Computed values

When Br substituting for Cl (site 2 of 2) in Rb4AuICl2 (space group P2/m) (1 in 8) is calculated with SevenNet-l3i5 (machine-learned potential), the substitution energy is 0.23 eV. We ran vdW-DF3-opt2 on CdHgMg3Se5 (space group Cm) and found that its computed band gap is 0.57 eV. We ran PBEsol on a 2D sheet of MoS3SeW (remark: doubtful) and found that its ionization potential is 5.89 eV. When a neutral missing Br atom (site 1 of 3) in molybdenum(IV) bromide (space group C2/m) (30-atom simulation cell) is calculated with LDA (remark: doubtful: the moment doesn't fit the electron count, so bands are partly filled on this k-mesh), the net spin moment of the cell is 5.524 μB and the largest spin moment on one atom is 1.643 μB. We ran mBEEF on MoTe4V (space group Cm) (remark: doubtful: it includes the strain energy of another functional's geometry) and found that its energy of formation is -0.30 eV per atom. When a neutral missing Se atom (site 2 of 4) in Hg3S4Se4Zn5 (space group Pm) (32-atom simulation cell) is calculated with SCAN0, the computed widest gap near the Fermi level is 2.662 eV and the computed gap between filled and empty levels is 2.662 eV. We ran rSCAN on Cu6Li2Te8TiZr (space group F-43m) (remark: doubtful: it includes the strain energy of another functional's geometry) and found that its energy of mixing from LiCu3TiTe4 and LiCu3ZrTe4 in the P-43m structure is 1.022 meV/atom. We ran PBEsol on Co2IrRuZn12 (space group Fmm2) and found that its volume is 12.9 Å³ per atom. We ran PBEsol on Al2As3In3P2 (space group Imm2) and found that its energy of formation is -0.29 eV per atom. We ran PBEsol on a neutral missing Ba atom in BaGa4Zn3 (space group P4/mmm) (32-atom simulation cell) and found that its density of states within about 0.4 eV of the Fermi level is 0.410 states/eV per atom. We ran PET-OMat-S (machine-learned potential) on the (101) surface of Ti2TaMn3 (space group P4/mmm) (11.3 Å film) and found that its surface energy is 2.52 J/m². We ran EV93 on an Al-on-Sn substitution (next to 4 S and 2 Te) in PtS6Sn3Te2 (space group Cm) (1 out of 12) and found that its computed widest gap near the Fermi level is 0.228 eV and its computed gap between filled and empty levels is 0.000 eV.